First-principles data

formula & symmetry & system & theory & remark & result \\
\hline
bare alpha-Al$_{2}$O$_{3}$ (1$\bar{1}$02) & - & Br atom (bonded to Al of the surface; accepting an H bond from O) of reacted HBr (split into Br (on Al) and H (on O)), adsorption density 0.82 nm⁻² & r2SCAN ΔSCF on r2SCAN+rVV10 geometries & its lab check passed, but had no case like this; other products may be lower & E$_{B}$(Br 3d5/2) (adsorbate-free surface E$_{vac}$ = 0, calibrated to one experimental line) 73.82 eV \\
the reaction Ni(CH2CHCH2)2* → Ni(CH2CHCH2)(CH2CHCH)* + H* on Si-terminated NiSi2(111) precovered with 7.8 H per nm² & - & 1.15 nm² cell & harmonic transition-state theory on optB88-vdW//rev-vdW-DF2 & the same calculation in rev-vdW-DF2 missed its lab check on clean surfaces' barriers; the barrier may be too high, as the path starts above the reactants' lowest state; the layer rearranges into a higher form than its reference, and a lower one may exist; may be too fast, as any rise to the separated fragments isn't counted & log₁₀ of the reaction probability per gas-surface collision at 300 °C, without blocking by the layer -8.0 \\
hydroxylated (001) face of monoclinic-phase HfO$_{2}$ bearing 7.6 bridging OH groups per square nanometer & - & O atom (in CHO2; bonded to C; accepting 2 H bonds from O) of reacted HCOOH (split into CHO2 (on Hf) and H (on O)), adsorption density 0.95 nm⁻² & HSE06 ΔSCF on r2SCAN+rVV10 geometries & not checked against measurements; other products may be lower & O 1s XPS chemical shift referenced to the O atom bonded to C in the free HCOOH molecule -1.93 eV \\
AlSb & F-43m & in shear on (111) along [1-10], other stresses relaxed & r²SCAN & on a k-mesh that may miss the band edges & computed E$_{gap}$ (shear strain = 17.5%) 0.22 eV; computed E$_{gap}$ (shear strain = 21%) 0.00 eV; computed E$_{gap}$ (shear strain = 24.5%) 0.00 eV; computed E$_{gap}$ (shear strain = 28%) 0.00 eV; computed E$_{gap}$ (shear strain = 31.5%) 0.00 eV; computed E$_{gap}$ (shear strain = 35%) 0.00 eV \\